- Si(111) whose top-layer Si atoms each carry one H, etch step (*Si)SiBr3 → *SiBr + SiBr2(g) (SiBr2 leaving), surface unit cell of 1.15 nm²: ωB97M-V//r2SCAN+rVV10 with a CCSD(T) cluster correction (remark: not checked against measurements) surface reaction energy before product desorption 1.46 eV
- 4H-CSi (P63mc), Al_Si, 4H, hex. Si site, net charge -1, 1E+20 defects/cc, excl. free-carrier scattering, orientation avg.: HSE06 (partly with r2SCAN force constants) + T-matrix and Boltzmann transport (remark: the same calculation in r2SCAN missed its lab check on dopants that give free carriers; the defect's scattering is probably a little low) κ_L (300 K, defect IFC perturbation only) 414 W/(m K)
- the reaction Rh(acac)(CO)2* + H* → Rh(CO)2* + Hacac* on Rh(111), Hacac: acetylacetone (enol), acac: acetylacetonate: r2SCAN+rVV10//rev-vdW-DF2 (remark: the same calculation in rev-vdW-DF2 missed its lab check; the saddle is only one stage's, and another may be higher; DFT didn't follow the whole path; the slab's lower magnetic state isn't used) activation barrier with respect to the separately adsorbed reactants 1.44 eV
- Si–N bond cleavage by F⁻ in the silicon nitride cluster model Si(NHSiH3)(NH2)2-NHSiH3 in aqueous solution, 3 additional explicit water molecules, 1 M etchant, associative mechanism: r2SCAN-D4/SMD//B3LYP-D4 (remark: this method missed its lab check; ωB97M-V's Si-N barriers are far below those from measured etch rates) Gibbs energy of activation at 25 °C taken as the largest increase from the reactants or any preceding minimum 73.1 kJ/mol, log10 of the Eyring rate constant per bond (s⁻¹) at 25 °C and 1 M etchant 0.0
- Al(C2H5)3 adsorbed on Al-terminated θ-CuAl2(001) precovered with 15.7 Al per nm², 1.46 nm² cell: optB88-vdW//rev-vdW-DF2 (remark: the same calculation in rev-vdW-DF2 missed its lab check on clean surfaces) adsorbate binding energy (negative = attractive) -1.25 eV, ΔΔE_ads vs. clean surface (positive = weaker binding) 0.05 eV
- Cu3Ti-type Cu3Sn, in the setting with a < b: LAK (remark: not checked against measurements) product of bulk resistivity and electron mean free path for current along a, with constant mean free path 9.54 ×10⁻¹⁶ Ω m², ρ₀λ product along b (constant mean free path approximation) 9.34 ×10⁻¹⁶ Ω m², ρ₀λ product along c (constant mean free path approximation) 10.3 ×10⁻¹⁶ Ω m², ρλ averaged over directions at constant λ 9.72 ×10⁻¹⁶ Ω m²
- titanium silicide TiSi2 (Cmcm), vacancies created by randomly removing Ti atoms, 3.0 defects per 100 lattice sites, i.e. 9% of the Ti sublattice: LDA on PBEsol geometries N(E_F) 0.27 states/(eV atom)
- MoF6 adsorbed on hydroxylated monoclinic HfO2(-111), with 2.3 terminal OH and 2.3 bridging OH per nm², coverage 0.76 per nm², intact: r2SCAN+rVV10 (remark: partly dissociated, with a bond stretched by over 18%) shortest F-Hf bond length between adsorbate and surface 2.08 Å, shortest Mo-O bond length between adsorbate and surface 1.95 Å, length of the shortest O-H···F H-bond, measured from the surface H atom to the acceptor 2.17 Å, largest change in Mo–F bond distance upon adsorption 0.346 Å